Computed values

[mBEEF] PbMgSnSe3 (Imm2, #44): computed Eg = 0.66 eV
[HSEsol] CdAlSiN3 (P2_1, #4), +3% biaxial strain in the (100) plane, other dimensions held: computed direct band gap = 3.801 eV, strain-induced change in total energy = 29.25 meV per atom, half-trace of the in-plane stress tensor (compression negative) = 13.27 GPa
[rVV10] SnPtS2Se2 (P3m1, #156): cell volume per atom = 23.1 Å³ per atom
[r²SCAN] MgMo2O4 (Fd-3m, #227), at 3 GPa: lattice constant a = 8.484 Å, ρ_calc = 6.095 g/cm3, mean NN distance = 1.931 Å, shortest Mo–neighbor distance in the first coordination shell = 2.108 Å, maximum first-shell bond length around molybdenum = 2.108 Å, ΔV/V = -1.347 %